Simulation summary

Q: What does LDA give for In2AlSbAs2 (space group I-4m2) (remark: without LO-TO splitting)?
A: The ω<sub>max</sub>(Γ) is 332 cm-1.